Formula; Space group; System; Functional; Remark; DOS near E_F (about ±0.4 eV) [states/eV per atom]
monoclinic WMoSe2Te2; Pm; I incorporated on the Se sublattice (site 1 of 4), I doping level: 25%; optB88-vdW; doubtful: the average over energy may be far from the value at the Fermi level itself, and can even change the other way; 0.324
hexagonal ordered Ta0.5Nb0.5C; P-6m2; vanadium incorporated on the Nb sublattice, 1 of 8 replaced; r2SCAN+SOC; -; 0.384
trigonal Hf5TiN6; P-3m1; Zr incorporated on the Hf sublattice (site 2 of 3), 1 of 20 replaced; DFT (r2SCAN); -; 0.311
hexagonal WTiSi2; P-6m2; Ga incorporated on the Si sublattice, Ga doping level: 5.56%; vdW-DF-cx; -; 0.513
HfTaNb2C4; P4/mmm; Sn substituting for Ta, 1 in 4; DFT (PBEsol); -; 0.312
Ag7AuZn8; Pm-3m; -; DFT (PBE); doubtful; 0.239
Ag9In2Sn; P2/m; neutral Ag vacancy (site 2 of 4), 24-atom cell; DFT (r2SCAN); -; 0.303
trigonal HfB2 (hafnium diboride); P-3m1; neutral vacancy on the B sublattice, supercell of 54 atoms; DFT (PBEsol); -; 0.129